| Crystal | Symmetry | System | Theory | DOS near E_F (about ±0.4 eV) [states/eV per atom] |
|---|---|---|---|---|
| AlHf₂Nb | P4/mmm, No. 123 | Al_{Hf}⁰, supercell size: 32 atoms | rev-vdW-DF2 | 0.862 |
| Al₂RhRu₂Ti | P4mm, No. 99 | - | rMS-RPBEl | 0.380 |
| MoRu₃Si₂ | P4/mmm, No. 123 | Mn_{Ru} (13-fold site), on 1 of 12 sublattice sites | HSE12s | 0.328 |
| Ca2PtSi | R3m | neutral Si-on-Pt antisite, 28-atom cell | hybrid DFT (HSE06) | 0.496 |
| Pd5Au3 | Cmmm | - | DFT (LDA) | 1.138 |
| Ag₂Si₄Y₃ | C2/m, No. 12 | - | HISS | 0.279 |
| ordered Hf₀.₂Ti₀.₈C | I4/m, No. 87 | Ta_{Ti}, on 1 of 12 sublattice sites | hybrid DFT (HSE06) | 0.118 |
| AgPt₆W | P4/mmm, No. 123 | V_{W}⁰, supercell size: 32 atoms | MS-B86bl | 0.771 |